With optB88-vdW, we obtain for NbSe6Te2W3 (#6) ([010] axis strained uniaxially by -1.6%) a strain energy per atom of 2.801 meV atom⁻¹ and a stress along the uniaxial loading direction (positive for tension) of -2.401 GPa.
Calculations on hexagonal trisodium antimonide (-1.5% equibiaxial strain in (0001)) with PBE+D3(BJ) yield a strain energy per atom of 2.627 meV atom⁻¹ and a mean biaxial stress (tension positive) of -1.041 GPa.
Calculations on B4CoFe3 (#6) ([001] axis strained uniaxially by +1%) with PET-OMat-S (machine-learned potential) yield a strain energy per atom of 0.587 meV atom⁻¹ and a stress along the uniaxial loading direction (positive for tension) of 2.439 GPa.
With PET-OMAD-S (machine-learned potential), we obtain for HfSiTi (#194) (+1.2% equibiaxial strain in (0001)) a strain energy per atom of 4.369 meV atom⁻¹ and a mean biaxial stress (tension positive) of 3.483 GPa.
With PET-OMat-S (machine-learned potential), we obtain for Mo2NbTi (#44) (+2.4% equibiaxial strain in (001)) a strain energy per atom of 12.54 meV atom⁻¹ and a mean biaxial stress (tension positive) of 4.651 GPa.
With GFN1-xTB (tight binding), we obtain for AsIn6P5 (#21) (-2.4% equibiaxial strain in (001)) a strain energy per atom of 7.176 meV atom⁻¹ and a mean biaxial stress (tension positive) of -1.819 GPa.
Calculations on HfO2 (P42/nmc) (+3% uniaxial strain along [100]) with PET-OMAD-S (machine-learned potential) yield a strain energy per atom of 7.155 meV atom⁻¹ and a stress along the uniaxial loading direction (positive for tension) of 7.122 GPa.
Calculations on AgCuF4Na (#7) (under +6.75% shear between [010] and [001]) with SevenNet-l3i5 (machine-learned potential) yield a strain energy per atom of 2.484 meV atom⁻¹ and a shear stress component of 0.886 GPa.
Calculations on ordered CoGe0.5Si0.5 (#4) (+0.5% equibiaxial strain in (001)) with GGA-PBEsol yield a strain energy per atom of 0.562 meV atom⁻¹ and a mean biaxial stress (tension positive) of 1.769 GPa.
With MACE-MPA-0 (machine-learned potential), we obtain for ScIn3O6 (R3) (-2% uniaxial strain along [11-20]) a strain energy per atom of 2.896 meV atom⁻¹ and a stress along the uniaxial loading direction (positive for tension) of -3.490 GPa.
With MEAM (force field), we obtain for Co6Pd (C2/m) (-1% biaxial strain in the (100) plane) a strain energy per atom of 2.695 meV atom⁻¹ and a mean biaxial stress (tension positive) of -3.671 GPa.
With r²SCAN, we obtain for Ba3Sn2 (#96) ([001] axis strained uniaxially by -1%) a strain energy per atom of 0.708 meV atom⁻¹ and a stress along the uniaxial loading direction (positive for tension) of -0.487 GPa.